{"formula": "tetragonal (P42/nmc) ZrO2 with Be on 3.12% of the cation sites and compensating vacancies on 1.56% of the O sites", "case": "clamped to the polar phase's (001) plane at +2% biaxial strain, in its own lowest orientation, one quasi-random Zr31BeO63 cell", "xc": "r²SCAN+rVV10", "remark": "the tetragonal cell is distorted, and is tetragonal only on average", "mean Bader net atomic charge on beryllium [e]": 1.76, "mean Bader net atomic charge on zirconium [e]": 2.68, "mean Bader net atomic charge on oxygen [e]": -1.35}
{"formula": "BeO (wurtzite), Zn content 50% of cation sites", "case": "stress-free, one quasi-random Be24Zn24O48 cell", "xc": "r²SCAN+rVV10", "mean Bader net atomic charge on beryllium [e]": 1.76, "mean Bader net atomic charge on zinc [e]": 1.29, "mean Bader net atomic charge on oxygen [e]": -1.52}
{"formula": "tetragonal (P42/nmc) phase of ZrO2 doped with Be on 3.12% of cation sites, with 1.56% of the O sites vacant for charge compensation", "case": "stress-free, one quasi-random Zr31BeO63 cell", "xc": "r²SCAN+rVV10", "mean Bader net atomic charge on beryllium [e]": 1.77, "mean Bader net atomic charge on zirconium [e]": 2.69, "mean Bader net atomic charge on oxygen [e]": -1.35}
{"formula": "polar Pca2₁ ZrO2 containing Be on 6.25% of cation sites together with compensating O-site vacancies on 3.12% of O sites", "case": "stress-free, one quasi-random Zr30Be2O62 cell", "xc": "r²SCAN+rVV10", "mean Bader net atomic charge on beryllium [e]": 1.75, "mean Bader net atomic charge on zirconium [e]": 2.68, "mean Bader net atomic charge on oxygen [e]": -1.36}
{"formula": "tetragonal (P42/nmc) HfO2 with Be on 9.38% of the cation sites and compensating vacancies on 4.69% of the O sites", "case": "stress-free, one quasi-random Hf29Be3O61 cell", "xc": "r²SCAN+rVV10", "remark": "the tetragonal cell is distorted, and is tetragonal only on average", "mean Bader net atomic charge on beryllium [e]": 1.76, "mean Bader net atomic charge on hafnium [e]": 2.73, "mean Bader net atomic charge on oxygen [e]": -1.38}
{"formula": "monoclinic (P21/c) HfO2 with Be on 3.12% of the cation sites and compensating vacancies on 1.56% of the O sites", "case": "clamped to the polar phase's (001) plane at 0% biaxial strain, in its own lowest orientation, one quasi-random Hf31BeO63 cell", "xc": "r²SCAN+rVV10", "mean Bader net atomic charge on beryllium [e]": 1.76, "mean Bader net atomic charge on hafnium [e]": 2.72, "mean Bader net atomic charge on oxygen [e]": -1.37}
{"formula": "tetragonal (P42/nmc) phase of Hf0.5Zr0.5O2 doped with Be on 3.12% of cation sites, with 1.56% of the O sites vacant for charge compensation", "case": "clamped to the polar phase's (111) plane at -2% biaxial strain, in its own lowest orientation, one quasi-random Zr16Hf15BeO63 cell", "xc": "r²SCAN+rVV10", "remark": "the tetragonal cell is distorted, and is tetragonal only on average", "mean Bader net atomic charge on beryllium [e]": 1.77, "mean Bader net atomic charge on hafnium [e]": 2.73, "mean Bader net atomic charge on zirconium [e]": 2.69, "mean Bader net atomic charge on oxygen [e]": -1.36}